Computed values

- [In(C2H4NO2)3] (solvent: water), octahedral, singlet, ligand bound by 3 amine N and 3 carboxyl O; ligand, in any protonation state: glycinate: B3LYP-D4/C-PCM with 12 explicit outer waters mean length of the In–O bonds to the ligand's carboxyl donors 2.228 Å, average bond distance between In and the amine N of the ligand 2.244 Å, number of H-bonds donated to outer-shell waters 6, H-bond count with outer waters (solute as acceptor) 6